Simulation summary

crystal & case & method & mean bond length from Sn to ammonia [Å] & mean bond length from Sn to hydroxide [Å] & mean bond length from Sn to water [Å] & number of hydrogen bonds donated to the outer waters & number of hydrogen bonds accepted from the outer waters \\
\hline
[Sn(NH₃)(OH)₄(H₂O)] dissolved in water & octahedral, singlet & B3LYP-D4/C-PCM with 12 explicit outer waters & 2.236 & 2.054 & 2.241 & 7 & 7 \\